| Compound | Space group | Case | Method | Remark | Result |
|---|---|---|---|---|---|
| PdCuZnAl | P4mm | - | DFT (r2SCAN) | - | density of states within about 0.4 eV of the Fermi energy 0.257 states/eV per atom |
| Mg3La4Ag | P4/mmm | neutral Ag vacancy, 32-atom cell | DFT (r2SCAN) | - | density of states within about 0.4 eV of the Fermi energy 1.039 states/eV per atom |
| Sc6IrSb2 | P31m | neutral Sb-on-Sc antisite (11-fold site), 27-atom cell | rMS-RPBEl | - | density of states within about 0.4 eV of the Fermi energy 0.872 states/eV per atom |
| Ti3HfCN3 | Pm-3m | - | HISS | - | density of states within about 0.4 eV of the Fermi energy 0.305 states/eV per atom |
| Pd1 Rh5 Y6 | Cmmm | neutral vacancy on the Y sublattice (next to 2 Pd and 6 Rh), periodic cell with 36 atoms | DFT-PBEsol | - | density of states within about 0.4 eV of the Fermi energy 0.496 states/eV per atom |
| Al2 C1 N2 Ti5 | R-3m | - | DFT (r2SCAN) | - | density of states within about 0.4 eV of the Fermi energy 0.428 states/eV per atom |
| Hf1 N5 Zr4 | I4/mmm | - | LDA (VWN) | - | density of states within about 0.4 eV of the Fermi energy 0.323 states/eV per atom |
| Ru1 Ta6 W5 | Immm | neutral vacancy on the W sublattice (site 1 of 3), periodic cell with 24 atoms | r²SCAN+SOC | - | density of states within about 0.4 eV of the Fermi energy 0.649 states/eV per atom |
| Sn3PtS5Te3 | Cm | - | rMS-RPBEl | - | density of states within about 0.4 eV of the Fermi energy 0.189 states/eV per atom |
| Mo2 Nb1 Pt1 | P4_2/mmc | neutral vacancy on the Nb sublattice, periodic cell with 32 atoms | optPBE-vdW | - | density of states within about 0.4 eV of the Fermi energy 1.078 states/eV per atom |
| Ce1 Cr4 Mn3 O12 | Im-3 | - | DFT-PBEsol | not the ground state | density of states within about 0.4 eV of the Fermi energy 0.589 states/eV per atom; spin polarization around the Fermi energy -64.27 %; highest spin magnetic moment among all atomic sites 3.204 μ_B |
| Mo1 Rh2 Ti3 | P4/mmm | substitutional Mn on the Ti site (8-fold site), 1-in-12 replacement | DFT (r2SCAN) | - | density of states within about 0.4 eV of the Fermi energy 0.647 states/eV per atom; spin polarization around the Fermi energy 2.26 %; net spin magnetic moment per cell 5.007 μ_B; highest spin magnetic moment among all atomic sites 4.143 μ_B |
| Ga3 Pd2 Sr1 | P6/mmm | neutral vacancy on the Ga sublattice, periodic cell with 36 atoms | BEEF-vdW | - | density of states within about 0.4 eV of the Fermi energy 0.503 states/eV per atom |
| B2 Co8 Ni1 Si4 | I-42m | - | MS0 | - | density of states within about 0.4 eV of the Fermi energy 0.707 states/eV per atom |
| Ca2IrPt3Al4 | C222 | Sn substituting for Al (site 1 of 3), 1 in 12 | r²SCAN+SOC | - | density of states within about 0.4 eV of the Fermi energy 0.379 states/eV per atom |
| S8 Zr5 | R-3m | substitutional Cl on the S site (4-fold site), 1-in-32 replacement | hybrid DFT (HSE06) | doubtful: the cells may differ in a second way, such as a distortion that only some of them made, so their differences needn't come from the stated change | density of states within about 0.4 eV of the Fermi energy 0.192 states/eV per atom |
| TiAuGa2 | P4/mmm | - | DFT (r2SCAN) | - | density of states within about 0.4 eV of the Fermi energy 0.451 states/eV per atom |
| Cu1 Nb3 Ru4 | I4/mmm | - | DFT-PBEsol | - | density of states within about 0.4 eV of the Fermi energy 0.478 states/eV per atom |
| C2 Cr1 Mo3 N2 | P3m1 | neutral N on the C site (next to 6 Mo), periodic cell with 32 atoms | hybrid DFT (HSE06) | - | density of states within about 0.4 eV of the Fermi energy 0.303 states/eV per atom |
| As2 Cu4 Sr1 | P4_2/mnm | - | r²SCAN+D3(BJ) | - | density of states within about 0.4 eV of the Fermi energy 0.220 states/eV per atom |
| B5 Fe12 Si1 | Immm | - | DFT (r2SCAN) | - | density of states within about 0.4 eV of the Fermi energy 0.577 states/eV per atom; spin polarization around the Fermi energy -38.39 %; highest spin magnetic moment among all atomic sites 2.688 μ_B |
| Pt4 Sc7 Zn2 Zr1 | Cm | intermediate pair | DFT (r2SCAN) | - | density of states within about 0.4 eV of the Fermi energy 0.643 states/eV per atom; defect pairing energy (negative when pairing is favourable) -0.145 eV |
| Al1 Fe4 Si3 | P4/mmm | - | DFT (LDA) | - | density of states within about 0.4 eV of the Fermi energy 0.535 states/eV per atom |
| Au2 Mg1 Y1 | P6_3/mmc | substitutional Li on the Mg site, 1-in-8 replacement | DFT-PBEsol | - | density of states within about 0.4 eV of the Fermi energy 0.538 states/eV per atom |